Calculated properties

amorphous In-Ga-Zn-O (In:Ga:Zn = 3:1:1), O atom (neighbours In at 2.01 Å (which has 5 O), In at 2.05 Å (5 O), In at 2.09 Å (5 O); 2.54 Å from the defect) at an O vacancy with one H 2.9 Å away (charge -1; as H on metal; the missing O was bonded to 2 In, 1 Ga and 1 Zn; the metals nearest to the vacant site are In at 1.4 Å, Ga at 1.7 Å, In at 2.5 Å, Zn at 2.5 Å and In at 3.6 Å) by r²SCAN ΔSCF (remark: not checked against measurements; a learned potential made the glass; metals trap two of the electrons, and in HSE06 such forms are almost never as stable as charge +1; without the cell's charged background, about 0.2 eV higher per unit of positive charge) → core-level O 1s binding-energy shift (relative to its element's mean in the defect-free film) -0.62 eV
GaAlSb2 in P-4m2, Pb_Ga, chemically ordered alloy by DD-RSH-CAM (remark: this method missed its lab check) → highest stable charge 1 e
Ru in P63/mmc, O-S pair (interstitial O and S on Ru's site), 96-site supercell, 3.34 Å apart, sharing no host neighbours, O beside 4 Ru by DFT-r2SCAN → change in the relaxation volume on pairing 0.3 Å³, largest displacement of a host atom 0.41 Å, Bader charge of O -0.97 e, shortest O-Ru distance 1.87 Å, Bader charge of S -0.55 e, shortest S-Ru distance 2.31 Å
normal Si-O bond in the near-interface region of SiO2 on Si-strained Si0.5Ge0.5(001), 0.6 Å into the Si0.5Ge0.5 from interface 1, total charge 0, reaction: Si-O + HF → Si-F + H-O by DFT-r2SCAN (remark: one path at one site in one model; not checked against measurements) → energy of the initial state relative to the neutral site alone and HF in the gas -0.02 eV, energy of the transition state relative to the neutral site alone and HF in the gas 1.00 eV, energy of the final state relative to the neutral site alone and HF in the gas 0.58 eV
SiH3CH3* → SiH2CH3* + H* over RuSi(110) in the CsCl structure type, Ru/Si-terminated, carrying 3.1 PF3/nm², periodic surface cell of 0.97 square nanometres by rev-vdW-DF2 (remark: this method missed its lab check on clean surfaces' barriers; it may split as it lands) → activation barrier from the adsorbed reactant 0.28 eV
S-covered 4H-SiC(11-20) (bare starting surface, 7.5 S nm⁻²), removal of one surface atom as Si(g), in-plane supercell area: 1.07 nm2 by RPBE//r²SCAN+rVV10 (remark: not checked against measurements; an upper bound) → removal energy (at the easiest site found, with any ligands taken from the surface) 7.30 eV
SiH3N(CH3)2 adsorbed on Si-terminated tetragonal MoSi2(112) precovered with 2.4 (CH3)3CN per nm², 1.65 nm² cell by optB88-vdW//rev-vdW-DF2 (remark: the same calculation in rev-vdW-DF2 missed its lab check on clean surfaces; the clean surface's cell may differ in width; it binds differently on the clean surface) → change in adsorption energy from the clean surface (positive if weaker) 0.79 eV
amorphous Ga2O3, Ga atom (bonded to 5 O at 1.87 to 2.05 Å) (the higher in coupling of 2 such), defect-free, quenched sample 8 by DFT-r2SCAN (remark: such values missed their lab check; a learned potential made the glass; the sign means little, as η is near 1) → quadrupole coupling C_Q of ⁷¹Ga 12.2 MHz, field-gradient asymmetry η 1
zinc monoselenide in F-43m, under (111)[11-2] shear, all other stress components relaxed by DFT-r2SCAN → lowest phonon frequency (over a small supercell's wavevectors without the translations, negative if imaginary, at 49% shear strain) 1.23 THz
a-InGaZnO4 with 6.9 surface OH sites per nm², band of the bend of OH bonded to Ga and In (the lower in wavenumber of 2 such; one mode per cell) at the reacting site before the step O-MoO2Cl* + H2O → O-MoO2(OH)* + HCl (earlier: MoO2Cl2 binds at O-H and loses Cl as HCl), slab model with a cell area of 1.2 nm² by DFT-PBEsol (remark: such values missed their lab check in r2SCAN+rVV10; one small patch, and a learned potential made the glass) → harmonic wavenumber 720 cm-1
amorphous In-Ga oxide (In:Ga = 1:2), O atom (bonded to 1 In and 2 Ga at 1.80 to 2.08 Å), defect-free, quenched sample 7 by DFT-r2SCAN (remark: such values missed their lab check; a learned potential made the glass) → quadrupole coupling C_Q of ¹⁷O 4.94 MHz, field-gradient asymmetry η 0.69
clean NiSi(010) slab (Miller indices referred to the Pnma cell with b shortest), Cl atom (bonded to P) of intact adsorbed PCl3, coverage 0.89 × 10¹⁴ cm⁻² by r²SCAN ΔSCF on r²SCAN+rVV10 geometries (remark: not checked against measurements; the thin slab distorts; the surface is metastable, as it has a lower form; at best metastable, as a reacted form is lower) → core-level Cl 2p3/2 binding-energy shift (relative to Cl bonded to P in gaseous PCl3, after adding the adsorbate-free surface's work function) -3.01 eV, initial-state part of the Cl 2p3/2 shift (relative to Cl bonded to P in gaseous PCl3, after adding the adsorbate-free surface's work function) -0.42 eV, final-state (screening) part of the Cl 2p3/2 shift (relative to Cl bonded to P in gaseous PCl3, after adding the adsorbate-free surface's work function) -2.59 eV
α-cristobalite SiO2(101) terminated by 4.9 non-geminal single silanol groups per nm², reaction O-V(C5H5)* + H2O → O-V(OH)* + CpH (co-reactant's ligand exchange; following O-H* + VCp2 → O-V(C5H5)* + CpH; the grafted V is bonded to one O and one OH of the surface), 1.63 nm² simulation cell by rev-vdW-DF2//r²SCAN+rVV10 (remark: not checked against measurements) → adsorption energy before reaction (negative if bound) -0.78 eV, reaction energy (from the separated reactants to the separated products) 0.89 eV, reaction energy (from the separated reactants to the separated products, at the best site found) 0.87 eV, reaction energy (from the separated reactants to the adsorbed products, before desorption) -0.30 eV, desorption energy of the gaseous product 1.18 eV
clean Cu(111), N atom (bonded to 2 C and Si, and to Cu of the surface) of intact adsorbed trimethyl(pyrrolidino)silane, coverage 0.67 × 10¹⁴ cm⁻² by r²SCAN ΔSCF on r²SCAN+rVV10 geometries (remark: its lab check passed, but had no case like this) → core-level N 1s binding energy (from the Fermi level, calibrated to one measured line) 398.57 eV
freestanding anatase (I41/amd) TiO2 (101) slab with 6 cation layers, 2×1 cell with bare faces: 2 Lu substituted for Ti, 1 V_O, 39 Å² cell, dopant layer = 2nd cation layer from the surface by one-shot HSE06 on r²SCAN+rVV10 orbitals and geometries (remark: the same calculation in r2SCAN+rVV10 missed its lab check) → segregation energy from the film's middle (negative if favorable) 0.092 eV per Lu
HF2⁻ attack on a Ge(OH)3-OGe(OH)3 cluster representing GeO2 with Ge–O bond rupture in aqueous medium, without additional explicit water molecules, etchant 1 mol L⁻¹, associative route by ωB97M-V/SMD//B3LYP-D4 (remark: this method missed its lab check; with so few waters the separated reactants lie too high, so the etchant seems too reactive) → electronic energy of the reactant complex relative to the separated reactants -71.0 kJ/mol, electronic energy of the first transition state relative to the separated reactants (Ge-F forms) -61.1 kJ/mol, electronic energy of the intermediate relative to the separated reactants (adduct) -73.8 kJ/mol, electronic energy of the product complex relative to the separated reactants -106.0 kJ/mol
corundum (aluminum(III) oxide), (Mg_Al–C_Al) defect complex, charge -1, spin 1/2, about C1 symmetry, nucleus: Mg with 6 O at 1.94 to 2.10 Å, part of the defect, 2.96 Å from the atom with the most spin by DD-PBE0 on HSE06 geometries (remark: the isotropic part lacks core polarization) → isotropic ²⁵Mg hyperfine coupling a -0.47 MHz, axial ²⁵Mg hyperfine coupling b (A∥ = a + 2b) -0.18 MHz
Si2H6 adsorbed on Si-terminated MnP-type RhSi(011) (axes b < a < c) precovered with 4.4 PF3 per nm², periodic surface cell of 1.58 square nanometres by optB88-vdW//rev-vdW-DF2 (remark: the same calculation in rev-vdW-DF2 missed its lab check on clean surfaces; an adsorbed state may be short-lived) → adsorption energy (negative if bound) -0.48 eV
gaseous RhOCl, name: chlorooxorhodium by binary-encounter-Bethe (BEB) theory on G0W0 levels//ωB97X-D3(BJ) (remark: not checked against measurements) → total electron-impact ionization cross section at 100 eV 10.3 Å², total electron-impact ionization cross section at 200 eV 8.53 Å², total electron-impact ionization cross section at 500 eV 5.19 Å², total electron-impact ionization cross section at 1000 eV 3.19 Å²
CH3 adsorbed on Al/Sc-terminated Al3Sc(111) precovered with 2.5 (MeCp) per nm², 2.03 nm² cell by r²SCAN+rVV10//rev-vdW-DF2 (remark: the same calculation in rev-vdW-DF2 missed its lab check on clean surfaces; the surface itself rearranges; may include a further rebuilding of the surface; the clean surface's cell may differ in width) → change in adsorption energy from the clean surface (positive if weaker) 0.25 eV
ferroelectric Pca2_1 HfO2(001) film sandwiched between W(110) electrodes under short-circuit conditions, 8 cation planes thick, bcc W strained to fit the film, abrupt single-domain model, polarization counted from cubic fluorite, with 1/2 O added for each outermost cation at its top interface, at the bottom electrode by TASK on r²SCAN+rVV10 geometries (remark: the same calculation in r2SCAN+rVV10 missed its lab check; includes any change in the interface's bonding) → change in the electron barrier on polarization switching (pointing away from the electrode minus toward it) -0.55 eV
vanadium disilicide in P6_222, N_i diffusion, highest-D direction, (001) in-plane by RPBE + harmonic transition-state theory on rescaled r²SCAN geometries and vibrations (remark: not checked against measurements) → log10 of the diffusivity in m²/s (100 °C) -14.6, log10 of the diffusivity in m²/s (400 °C) -11.1, log10 of the diffusivity in m²/s (800 °C) -9.4, activation energy of diffusion (Arrhenius slope at 400 °C) 0.59 eV, log10 of the diffusion prefactor D0 in m²/s (400 °C) -6.7
Ti-N bond-breaking reaction in wet etching of an oxidized titanium nitride surface (modeled as the cluster TiF3-NH2) by aqueous HF2⁻, pathway with the entering group first bound to the metal, at 1 M etchant with 3 more explicit waters by r²SCAN-D4/SMD//B3LYP-D4 (remark: this method missed its lab check; includes the metal's uptake of water; the metal may hold too few waters) → Gibbs energy of the reactant complex relative to the separated reactants (25 °C) -107.4 kJ/mol, Gibbs energy of the first transition state relative to the separated reactants (Ti-F forms, 25 °C) -73.4 kJ/mol, Gibbs energy of the intermediate relative to the separated reactants (with the bond whole and a new group other than water on the metal, 25 °C) -131.1 kJ/mol, Gibbs energy of the second transition state relative to the separated reactants (Ti-N breaks, 25 °C) -84.8 kJ/mol, Gibbs energy of the product complex relative to the separated reactants (25 °C) -162.3 kJ/mol
amorphous In-Ga-Zn-O (In:Ga:Zn = 1:3:2), Ga atom (bonded to 4 O; 3.31 Å from the defect) at an O vacancy holding one H (charge -1; as H on metal; the missing O was bonded to 2 Ga and 2 Zn; nearest metals Ga at 1.8 Å, Zn at 2.2 Å, Ga at 2.4 Å, Zn at 3.3 Å and Ga at 3.6 Å) by HSE06 on r²SCAN geometries (remark: such values missed their lab check; a learned potential made the glass; metals trap two of the electrons, and in HSE06 such forms are almost never as stable as charge +1) → quadrupole coupling C_Q of ⁷¹Ga -20.6 MHz
Mo((CH3)3CN)2(N(CH3)2)2* dissociating to Mo((CH3)3CN)2(CH3NCH2)(N(CH3)2)* + H* on Mo(321) with θ(O) = 7.8 nm⁻², periodic surface cell of 1.67 square nanometres by RPBE//rev-vdW-DF2 (remark: the layer rearranges into a higher form than its reference, and a lower one may exist; the clean surface's value is doubtful) → energy of the transition state less that on the clean surface, both relative to the gas 2.34 eV
gaseous Ca(O2CH), name: (formato)calcium by binary-encounter-Bethe (BEB) theory on Hartree-Fock orbitals with an ωB97M-V threshold (remark: this method missed its lab check) → peak total electron-impact ionization cross section 8.29 Å²
Si3H8 on N(CH3)2-precovered (4.0 nm⁻²) Si-terminated tetragonal WSi2(112), periodic surface cell of 1.24 square nanometres by rev-vdW-DF2 → longest Si-H bond length within the adsorbate 1.50 Å, Si-Si bond length within the adsorbate 2.35 Å
hexagonal La2O3 in P-3m1, F on O's site, on the O site with 6 La neighbours at a mean 2.73 Å, net spin 1 μB at charge 0 and 0 μB at charge -1, in a metastable form at charge -1 by DFT-r2SCAN (remark: one charge would lose its carrier to a band; the host also self-traps holes; such values missed their lab check) → emission width at 0 K (hole capture at charge -1) 0.39 eV
amorphous In-Ga-Zn-O (In:Ga:Zn = 10:1:1), In atom (bonded to 6 O; 3.37 Å from the defect) at an O vacancy holding one H (charge +1; as H on metal; the missing O was bonded to 4 In; nearest metals In at 2.1 Å, In at 2.1 Å, In at 2.5 Å, In at 2.9 Å and Zn at 3.7 Å) by DFT-r2SCAN (remark: such values missed their lab check, which had only other elements; a learned potential made the glass) → quadrupole coupling C_Q of ¹¹⁵In -204 MHz, field-gradient asymmetry η 0.72
(0001)-oriented AlN with three-quarters of a monolayer of fluorine atoms, referenced to the topmost aluminum layer, surface Al atom (bonded to 3 N and F; 1.8 Å below the adsorbate-free surface's top heavy atom) beside intact adsorbed HCl, coverage 1.00 × 10¹⁴ cm⁻² by r²SCAN on r²SCAN+rVV10 geometries (remark: the slab has an unscreened polarization field; at best metastable, as a reacted form is lower; a bond of the surface opens) → Bader charge of Al (ground state) 2.42 e, Bader charge of Al (with the core hole, counting its charge) 2.65 e
initially bare monoclinic WO3(001), after adsorbing 5.5 HBr per nm², removal of one surface atom as H2O(g), 1.08 nm² cell by RPBE//r²SCAN+rVV10 (remark: not checked against measurements; an upper bound) → removal energy (at the easiest site found, with any ligands taken from the surface) 0.68 eV
missing O atom with N added, near the boundary of amorphous Al2O3 on amorphous InGaZnO4, distance from interface 2 into the amorphous InGaZnO4: 1.6 Å by DFT-HSE06 (remark: one site in one model; shallow levels aren't counted; includes a wider rearrangement of the stack; a more oxidized form may be more stable) → stable charge with the Fermi level at the VBM of amorphous InGaZnO4 5 e